Simulation summary

Compound, Space group, Functional, Remark, Highest zone-center phonon frequency [cm⁻¹]
ZnAl₂SnN₄ (zinc aluminum tin nitride), "Pm, no. 6", PET-MAD-S 1.6 (machine-learned potential), without LO-TO splitting, 751
LiAlPb2O6, R3, MACE-MPA-0 (machine-learned potential), without LO-TO splitting, 601
CaTaNO₂, "I4/mcm, no. 140", PET-OMat-S (machine-learned potential), without LO-TO splitting, 910
ScAsTe, P4/nmm, PET-OMAD-S (machine-learned potential), without LO-TO splitting, 226
Cd₃MgS₂Te₂, "R3m, no. 160", PBEsol, without LO-TO splitting, 358
Rh7Ag, Fm-3m, PBEsol, without LO-TO splitting, 258
RbAlBiH, R3m, PBEsol, without LO-TO splitting, 1531
Al₅N₂PAs₂, "Imm2, no. 44", PET-MAD-S 1.6 (machine-learned potential), without LO-TO splitting, 653
Pb4SSe2Te, I-42m, PET-MAD-S 1.6 (machine-learned potential), without LO-TO splitting, 169
Mn2FeSi, I4/mmm, PBEsol, doubtful; without LO-TO splitting, 376
Mn₂Ga₂Se₅ (manganese gallium selenide), "P3̄m1, no. 164", r2SCAN+rVV10, not the ground state; without LO-TO splitting, 310
AlTaNb₂W₄ intermetallic, "C2/m, no. 12", PET-OMat-S (machine-learned potential), without LO-TO splitting, 348